First-principles data

r2SCAN+D4 run on CaCu6As2 (space group P4/mmm, no. 123), neutral As-on-Cu antisite defect (12-fold site), 36-atom host supercell, chemical potentials taken from the elemental phases (remark: doubtful: it includes the strain energy of another functional's geometry) finished: ΔE_f = -0.40 eV
MACE-MPA-0 (machine-learned potential) run on AcOCl (space group P4/nmm, no. 129), neutral Ac monovacancy, 24-atom host supercell, chemical potentials taken from the elemental phases finished: ΔE_f = 12.35 eV